Calculated properties

Formula	Space group	Case	Theory	Isomer shift against NpAl2 (Np) [mm/s]
Na2PbNpO6	P21/c	237Np Mössbauer spectrum	r²SCAN	-62